DFT results

When NaLi11P4 (Pm-3m) is calculated with r²SCAN+rVV10, the formation enthalpy is -0.73 eV/atom. We ran r2SCAN meta-GGA on TiSn2GeO6 (R3m) and found that its formation enthalpy is -1.92 eV/atom. We ran r2SCAN meta-GGA on Tc2OsN (P-6m2) and found that its formation enthalpy is -0.17 eV/atom. We ran r2SCAN meta-GGA on LaSiAsP2 (Pna21) and found that its formation enthalpy is -0.88 eV/atom. We ran r2SCAN meta-GGA on PtGeO4 (I41md) and found that its formation enthalpy is -1.22 eV/atom. We ran HSE06 hybrid DFT on CuAu-ordered Ga2AsP and found that its formation enthalpy is -0.48 eV/atom. When Li4Al3Ti3Nb5O25 (Cm) (spin-restricted) is calculated with r2SCAN meta-GGA, the formation enthalpy is -2.92 eV/atom. We ran r²SCAN+rVV10 on Mg3W3Si4O10S6F2 (P1) and found that its formation enthalpy is -2.47 eV/atom.